Simulation summary

ZnGaAlO₄ (zinc gallium aluminum oxide) in Imma by G₀W₀@r2SCAN => computed difference between the direct and fundamental G0W0 band gaps without excitonic effects 0.12 eV
Li3BiO4 in P2/c by G₀W₀@r2SCAN => computed difference between the direct and fundamental G0W0 band gaps without excitonic effects 0.14 eV
Sr₃Ga₄O₉ (strontium gallium oxide) in P1̄ by G₀W₀@r2SCAN => computed difference between the direct and fundamental G0W0 band gaps without excitonic effects 0.06 eV
GeO₄Sn in Cmmm by G₀W₀@r2SCAN => computed difference between the direct and fundamental G0W0 band gaps without excitonic effects 0.00 eV